First-principles data

crystal & space group & method & result \\
\hline
MgMnSc2O6 & R-3 & r2SCAN+U & hole eff. mass (ab plane) 5.7 m₀; hole effective mass along the c axis 1.7 m₀ \\
CdUO2(TeO3)2 & C2/m & r2SCAN+rVV10 & hole effective mass along a* 0.95 m₀; hole effective mass along the c axis 2.3 m₀; hole effective mass along the b axis 3.1 m₀ \\
Li2CaAt4 & C2/m & r2SCAN+rVV10 & hole mass 2° off the c-axis 0.80 m₀; m_h at 2° to the (100) plane normal 1.8 m₀; hole effective mass along the b axis 2.0 m₀ \\
CaMg2TeO6 & R3 & DFT (r2SCAN) & hole eff. mass (ab plane) 8.0 m₀; hole effective mass along the c axis 9.6 m₀ \\